First-principles data

Crystal & Space group & Functional & Result & measured \\
\hline
SrTi(BO3)2 & R-3 & r²SCAN shifted to the HSE06 gap & index of refraction at 589 nm for light polarized perpendicular to the c-axis 1.95; refractive index n in the crystallographic c direction at λ = 589 nm 1.83 & - \\
C13H9MnNO5 & Imma & r²SCAN+rVV10 shifted to the HSE06 gap & a-axis refractive index at 589 nm 1.74; RI at 589 nm (along b) 1.87; refractive index n in the crystallographic c direction at λ = 589 nm 1.85 & - \\
Rb2LiAlAs2 & Ibam & r²SCAN+rVV10 shifted to the HSE06 gap & a-axis refractive index at 589 nm 2.82; RI at 589 nm (along b) 2.75; refractive index n in the crystallographic c direction at λ = 589 nm 2.92 & - \\
RbCaSb & P4/nmm & r²SCAN+rVV10 shifted to the HSE06 gap & index of refraction at 589 nm for light polarized perpendicular to the c-axis 2.87; refractive index n in the crystallographic c direction at λ = 589 nm 2.90 & - \\
K5SnSb3 & P21/c & r²SCAN+rVV10 shifted to the HSE06 gap & refractive index at 589 nm at 56° to the c axis 2.60; RI at 589 nm (along b) 2.64; principal refractive index at 589 nm (25° from a) 3.34 & - \\
Y2O3 & P21/m & r²SCAN shifted to the HSE06 gap & principal refractive index at 589 nm (22° from a) 1.96; refractive index at 589 nm at 39° to the c axis 2.00; RI at 589 nm (along b) 2.01 & Y2O3 (Ia-3): refractive index 1.859 (at 4000 nm, 295 K) \\
C10H18CuN2O8 & P21/c & r²SCAN+rVV10 shifted to the HSE06 gap & index of refraction at 589 nm approximately perpendicular to the bc-plane 1.52; refractive index at 589 nm at 10° to the c axis 1.76; RI at 589 nm (along b) 1.78 & - \\
ScAlCr2O6 & R3 & r²SCAN+U shifted to the HSE06 gap & index of refraction at 589 nm for light polarized perpendicular to the c-axis 2.11; refractive index n in the crystallographic c direction at λ = 589 nm 2.10 & - \\
LiTl(CO3)2 & R-3 & r²SCAN shifted to the HSE06 gap & index of refraction at 589 nm for light polarized perpendicular to the c-axis 2.02; refractive index n in the crystallographic c direction at λ = 589 nm 1.73 & - \\
C15H16O2S & P-1 & r²SCAN+rVV10 shifted to the HSE06 gap & principal refractive index at 589 nm (15° from a) 1.60; principal refractive index at 589 nm (35° from b) 2.04; refractive index at 589 nm at 40° to the c axis 2.17 & - \\
Rb2GeBr4 & I4/mmm & r²SCAN+rVV10 shifted to the HSE06 gap & index of refraction at 589 nm for light polarized perpendicular to the c-axis 2.40; refractive index n in the crystallographic c direction at λ = 589 nm 2.03 & - \\
K2NpTa3O12 & R-3m & r²SCAN shifted to the HSE06 gap & index of refraction at 589 nm for light polarized perpendicular to the c-axis 2.10; refractive index n in the crystallographic c direction at λ = 589 nm 2.12 & - \\
C18H14BrN3O2S & P-1 & r²SCAN+rVV10 shifted to the HSE06 gap & principal refractive index at 589 nm (49° from b) 1.53; principal refractive index at 589 nm (42° from a) 2.00; refractive index at 589 nm at 20° to the c axis 2.42 & - \\
YAuSnSeS2 & Cmcm & r²SCAN+rVV10 shifted to the HSE06 gap & a-axis refractive index at 589 nm 4.58; RI at 589 nm (along b) 4.80; refractive index n in the crystallographic c direction at λ = 589 nm 4.00 & - \\
calcium silicon nitride (CaSiN2) & I-42d & r²SCAN shifted to the HSE06 gap & index of refraction at 589 nm for light polarized perpendicular to the c-axis 2.14; refractive index n in the crystallographic c direction at λ = 589 nm 2.12 & - \\
C10H10N6 & P-1 & r²SCAN+rVV10 shifted to the HSE06 gap & refractive index at 589 nm at 35° to the c axis 1.70; principal refractive index at 589 nm (6° from a) 1.73; principal refractive index at 589 nm (50° from b) 1.83 & - \\
Mn2P5O16 & P2/c & r²SCAN+U shifted to the HSE06 gap & refractive index at 589 nm at 12° to the c axis 1.36; principal refractive index at 589 nm (12° from a) 1.85; RI at 589 nm (along b) 1.85 & - \\
CdScO(AsO4) & C2/c & r²SCAN shifted to the HSE06 gap & index of refraction at 589 nm approximately perpendicular to the bc-plane 1.85; RI at 589 nm (along b) 1.94; refractive index at 589 nm at 3° to the c axis 1.95 & - \\
Li3BN2 & P42/mnm & r²SCAN shifted to the HSE06 gap & index of refraction at 589 nm for light polarized perpendicular to the c-axis 2.00; refractive index n in the crystallographic c direction at λ = 589 nm 1.88 & - \\
CsNaWS4 & P21/m & r²SCAN+rVV10 shifted to the HSE06 gap & refractive index at 589 nm at 45° to the c axis 2.40; principal refractive index at 589 nm (25° from a) 2.41; RI at 589 nm (along b) 2.44 & - \\
K5CuAs2 & P63/mmc & r²SCAN+rVV10 shifted to the HSE06 gap & index of refraction at 589 nm for light polarized perpendicular to the c-axis 2.70; refractive index n in the crystallographic c direction at λ = 589 nm 3.86 & - \\
Lu5Re2O12 & C2/m & r²SCAN shifted to the HSE06 gap & refractive index at 589 nm at 7° to the c axis 2.17; index of refraction at 589 nm approximately perpendicular to the bc-plane 2.37; RI at 589 nm (along b) 3.98 & - \\
K2MnHf2Se6 & C2/m & r²SCAN+rVV10 shifted to the HSE06 gap & refractive index along c* at a wavelength of 589 nm 2.46; a-axis refractive index at 589 nm 3.03; RI at 589 nm (along b) 3.08 & - \\
SrAgBiF6 & P42nm & r²SCAN shifted to the HSE06 gap with spin–orbit coupling & index of refraction at 589 nm for light polarized perpendicular to the c-axis 1.60; refractive index n in the crystallographic c direction at λ = 589 nm 1.64 & - \\
SrLaAgTe2S & Cmcm & r²SCAN+rVV10 shifted to the HSE06 gap & a-axis refractive index at 589 nm 3.21; RI at 589 nm (along b) 3.32; refractive index n in the crystallographic c direction at λ = 589 nm 3.02 & - \\
C2H3CuO2 & P21/m & r²SCAN+rVV10 shifted to the HSE06 gap & refractive index at 589 nm at 22° to the c axis 1.79; RI at 589 nm (along b) 1.81; principal refractive index at 589 nm (25° from a) 1.97 & - \\
Tl3Bi2TiTe6 & C2/m & r²SCAN+rVV10 shifted to the HSE06 gap & refractive index at 589 nm at 27° to the c axis 4.49; principal refractive index at 589 nm (45° from a) 4.86; RI at 589 nm (along b) 5.00 & - \\
RbTl2SF & P21/m & r²SCAN+rVV10 shifted to the HSE06 gap & refractive index n in the crystallographic c direction at λ = 589 nm 2.49; a-axis refractive index at 589 nm 2.95; RI at 589 nm (along b) 2.99 & - \\
K2PmSmTe4 & P2/m & r²SCAN+rVV10 shifted to the HSE06 gap & refractive index along c* at a wavelength of 589 nm 2.63; RI at 589 nm (along b) 2.99; a-axis refractive index at 589 nm 2.99 & - \\
CoS2 & Pnma & r²SCAN shifted to the HSE06 gap & a-axis refractive index at 589 nm 4.99; RI at 589 nm (along b) 4.70; refractive index n in the crystallographic c direction at λ = 589 nm 4.18 & CoS2 (pyrite type, Pa-3): refractive index 2.5 (at 496 nm) \\
TlHg2InF8 & P-1 & r²SCAN shifted to the HSE06 gap & principal refractive index at 589 nm (31° from a) 1.77; principal refractive index at 589 nm (47° from b) 1.79; refractive index at 589 nm at 49° to the c axis 1.86 & - \\
TlCuFeF6 & C2 & r²SCAN+U shifted to the HSE06 gap & principal refractive index at 589 nm (42° from a) 1.55; RI at 589 nm (along b) 1.60; refractive index at 589 nm at 44° to the c axis 1.60 & - \\